DFT results

Within PBEsol, Ca$_{4}$CoNi$_{3}$O$_{4}$ in Fmmm is found to have a mean distance from Co to its 2 nearest neighbours of 1.767 Å.
Within r2SCAN, Y$_{3}$CoTe in P2$_{1}$/m is found to have a mean distance from Co to its 2 nearest neighbours of 2.350 Å.